The (211) surface plane of Fe2CuGe2 [Pmma] was studied in r²SCAN, where its surface energy γ equals 1.51 J m-2.
Within HSE, Lu(SeO3)Cl [Pnma] is found to have a computed smallest direct gap of 6.20 eV, a computed band gap with SOC of 6.12 eV, a crystallographic density Dx of 5.14 g/cc and a signed distance to the hull of all other phases (positive above) of -58 meV/atom.
Within r²SCAN, CaFe2SiC [Cmcm] is found to have a rigidity modulus of 66 GPa and a Young's modulus E of 167 GPa.
PaN [Fm-3m] was studied in r²SCAN, where its rigidity modulus equals 101 GPa and its Young's modulus E equals 265 GPa.